Calculations on the reaction Mo((CH3)3CN)2(N(CH3)2)2(g) + N2H4(g) → MoN(s) + 2 CH3C(CH2)CH3(g) + 4 HCN(g) + 7 H2(g) + 1/2 N2(g) with r²SCAN+rVV10//rev-vdW-DF2 (remark: this method missed its lab check, putting depositions too far uphill) yield an electronic reaction energy of 8.51 eV, a reaction free energy with each gas at 1 bar (200 °C) of -1.05 eV, a reaction free energy with each gas at 1 bar (300 °C) of -2.64 eV and a reaction free energy with each gas at 1 bar (400 °C) of -4.24 eV.
With RPBE//rev-vdW-DF2, we obtain for the reaction Co(EtCp)2(g) + 5 HCHO(g) → Co(s) + 2 cyclo[C(CHCH3)CHCHCHCH](g) + 5 CO(g) + 6 H2(g) (remark: this method missed its lab check, putting depositions too far uphill) an electronic reaction energy of 3.25 eV, a reaction free energy with each gas at 1 bar (200 °C) of -2.35 eV, a reaction free energy with each gas at 1 bar (300 °C) of -3.28 eV and a reaction free energy with each gas at 1 bar (400 °C) of -4.22 eV.
With rev-vdW-DF2, we obtain for the reaction HfF4(g) + 4 SiH2Cl2(g) → HfSi2(s) + 2 SiF2(g) + 8 HCl(g) (remark: this method missed its lab check, putting depositions too far uphill) an electronic reaction energy of 8.44 eV, a reaction free energy with each gas at 1 bar (200 °C) of 5.19 eV, a reaction free energy with each gas at 1 bar (300 °C) of 4.56 eV and a reaction free energy with each gas at 1 bar (400 °C) of 3.93 eV.
With r²SCAN+rVV10//rev-vdW-DF2, we obtain for the reaction HfCp2Cl2(g) + SiHCl3(g) + 7 H2(g) → HfSi(s) + 5 C2H4(g) + 5 HCl(g) (remark: this method missed its lab check, putting depositions too far uphill) an electronic reaction energy of 5.86 eV, a reaction free energy with each gas at 1 bar (200 °C) of 4.90 eV, a reaction free energy with each gas at 1 bar (300 °C) of 4.57 eV and a reaction free energy with each gas at 1 bar (400 °C) of 4.27 eV.
With RPBE//rev-vdW-DF2, we obtain for the reaction Rh(MeCp)(chd)(g) + 6 NH3(g) → Rh(s) + C6H6(g) + 6 HCN(g) + 21/2 H2(g) (chd: 1,3-cyclohexadiene) (remark: this method missed its lab check, putting depositions too far uphill) an electronic reaction energy of 11.61 eV, a reaction free energy with each gas at 1 bar (200 °C) of 2.46 eV, a reaction free energy with each gas at 1 bar (300 °C) of 1.05 eV and a reaction free energy with each gas at 1 bar (400 °C) of -0.38 eV.
With rev-vdW-DF2, we obtain for the reaction Co(iPr-dad)2(g) + Si2H6(g) → CoSi2(s) + 2 iPr-dad(g) + 3 H2(g) (iPr-dad: 1,4-diisopropyl-1,4-diazabutadiene) (remark: this method missed its lab check, putting depositions too far uphill) an electronic reaction energy of -1.34 eV, a reaction free energy with each gas at 1 bar (200 °C) of -3.34 eV, a reaction free energy with each gas at 1 bar (300 °C) of -3.72 eV and a reaction free energy with each gas at 1 bar (400 °C) of -4.10 eV.
Calculations on the reaction 2 Ni(EtCp)2(g) + 3 Al(CH3)3(g) → Ni2Al3(s) + 4 cyclo[C(CHCH3)CHCHCHCH](g) + 5/4 C2H4(g) + 13/2 CH4(g) with RPBE//rev-vdW-DF2 (remark: this method missed its lab check, putting depositions too far uphill) yield an electronic reaction energy of -4.15 eV, a reaction free energy with each gas at 1 bar (200 °C) of -7.88 eV, a reaction free energy with each gas at 1 bar (300 °C) of -8.61 eV and a reaction free energy with each gas at 1 bar (400 °C) of -9.32 eV.
With optB88-vdW//rev-vdW-DF2, we obtain for the reaction 5 Al(CH3CH(CH2)CH3)3(g) + Ti(N(CH3)2)2Cl2(g) → Al3Ti(s) + 2 AlCl(g) + 15 CH3C(CH2)CH3(g) + 2 CH3NCH2(g) + 17/2 H2(g) (remark: this method missed its lab check, putting depositions too far uphill) an electronic reaction energy of 16.28 eV, a reaction free energy with each gas at 1 bar (200 °C) of -1.26 eV, a reaction free energy with each gas at 1 bar (300 °C) of -4.37 eV and a reaction free energy with each gas at 1 bar (400 °C) of -7.49 eV.
Calculations on the reaction MoO2(acac)2(g) + 7 CH3OH(g) → Mo(s) + 13/2 CO2(g) + 21/2 CH4(g) (acac: acetylacetonate) with RPBE//rev-vdW-DF2 (remark: this method missed its lab check, putting depositions too far uphill) yield an electronic reaction energy of -8.15 eV, a reaction free energy with each gas at 1 bar (200 °C) of -14.17 eV, a reaction free energy with each gas at 1 bar (300 °C) of -15.26 eV and a reaction free energy with each gas at 1 bar (400 °C) of -16.34 eV.
Calculations on the reaction Ni(EtCp)2(g) + 37/2 O2(g) → Ni(s) + 14 CO2(g) + 9 H2O(g) with rev-vdW-DF2 (remark: this method missed its lab check, putting depositions too far uphill) yield an electronic reaction energy of -77.09 eV, a reaction free energy with each gas at 1 bar (200 °C) of -78.50 eV, a reaction free energy with each gas at 1 bar (300 °C) of -78.89 eV and a reaction free energy with each gas at 1 bar (400 °C) of -79.28 eV.
With rev-vdW-DF2, we obtain for the reaction Cu(hfac)(cod)(g) + 4/3 (CH3)3CNH2(g) → Cu(s) + 11/8 cyclo[CHCHCHCHCHCHCHCH](g) + 4/3 CH3C(CH2)CH3(g) + 2 CO(g) + 2/3 N2(g) + 6 HF(g) (cod: 1,5-cyclooctadiene, hfac: hexafluoroacetylacetonate) (remark: this method missed its lab check, putting depositions too far uphill) an electronic reaction energy of 4.14 eV, a reaction free energy with each gas at 1 bar (200 °C) of -3.33 eV, a reaction free energy with each gas at 1 bar (300 °C) of -4.73 eV and a reaction free energy with each gas at 1 bar (400 °C) of -6.13 eV.
With optB88-vdW//rev-vdW-DF2, we obtain for the reaction 2 Mo((CH3)3CN)2(N(CH3)2)2(g) + 29/2 (CH3)2NNH2(g) → Mo2N(s) + 36 CH2NH(g) + 17 CH4(g) (remark: this method missed its lab check, putting depositions too far uphill) an electronic reaction energy of 14.87 eV, a reaction free energy with each gas at 1 bar (200 °C) of -16.76 eV, a reaction free energy with each gas at 1 bar (300 °C) of -22.55 eV and a reaction free energy with each gas at 1 bar (400 °C) of -28.26 eV.